Calculated properties

Crystal & Space group & System & Theory & Result \\
\hline
LaRu$_3$Si$_2$ & #191 & -3% strain applied along the [0001] axis & DFT-PBEsol & mean density of states in a window of roughly ±0.2 eV centred on E$_F$ 0.817 states/eV per atom \\
TiWSi$_4$ & #38 & -2% strain applied along the [100] axis & DFT-PBEsol & mean density of states in a window of roughly ±0.2 eV centred on E$_F$ 0.594 states/eV per atom; strain-induced change in total energy 2.427 meV atom⁻¹; uniaxial normal stress (compression negative) -2.243 GPa \\
Mo$_2$Ni & #225 & - & DFT-PBE & mean density of states in a window of roughly ±0.2 eV centred on E$_F$ 1.245 states/eV per atom \\
MgHg2ZnO4 & Pmmm & at 8 GPa & DFT-r2SCAN & mean density of states in a window of roughly ±0.2 eV centred on E$_F$ 0.120 states/eV per atom \\